When trigonal LaPtSb (lanthanum platinum antimonide) (P3m1) is calculated with r2SCAN+rVV10, the mean atoms-in-molecules (AIM) basin volume for La is 22.0 Å^3, the mean atoms-in-molecules (AIM) basin volume for Pt is 27.2 Å^3 and the mean atoms-in-molecules (AIM) basin volume for Sb is 26.6 Å^3.